Computed values

Al3PAs2 (Pmm2) | DFT (PBEsol) (remark: doubtful) | one-third of the trace of the high-frequency dielectric tensor 9.092 | mean phonon thermal conductivity κ_ph at a temperature of 300 K 37.70 W m⁻¹ K⁻¹ | mean phonon thermal conductivity κ_ph at 300 K, excluding phonon-isotope scattering 37.70 W m⁻¹ K⁻¹ | static refractive index n(0) averaged over directions 3.015